Calculated properties

## ordered MoS0.5Se1.5 [P-3m1], P-3m1 order with 20% unlike pairs
PET-OMAD-S+D3(BJ) (machine-learned potential) results
energy relative to the P3m1 order: -0.025 meV/atom